When Cd on Ag's site at the coherent twin boundary on (111) in Ag (space group Fm-3m) is calculated with r2SCAN (VASP), the relaxation volume (far from the fault) is -2.8 Å³.